Computed values

Q: What does r²SCAN give for Ba2Zn3Sn [Fmmm]?
A: The heat of formation is -0.4 eV per atom.